First-principles data

w-aluminum nitride, S–Ti defect pair (SN–TiAl), charge +1, spin 1/2, about Cs symmetry, nucleus: Al with 4 N at 1.86 to 1.91 Å, 3.26 Å from the atom with the most spin, mean of 2 alike
functional: r2SCAN on HSE06 geometries
²⁷Al quadrupolar coupling constant: 2.56 MHz
net unpaired spin inside the atomic Voronoi polyhedron: 0.004 electrons

alpha-Al2O3 (R-3c), interstitial Ni, charge +2, spin 1, about S6 symmetry, nucleus: Al with 6 O at 1.82 to 1.98 Å and 1 Ni at 2.24 Å, 2.24 Å from the atom with the most spin, mean of 2 alike
functional: hybrid DFT (HSE06)
²⁷Al quadrupolar coupling constant: -2.05 MHz
nuclear quadrupole coupling asymmetry η: 0.00
net unpaired spin inside the atomic Voronoi polyhedron: -0.006 electrons
s-orbital spin population in the atom's PAW sphere: -0.001 electrons
l = 1 component of the spin population in the atom's PAW sphere: -0.002 electrons
integrated d spin density inside the atomic PAW sphere: -0.001 electrons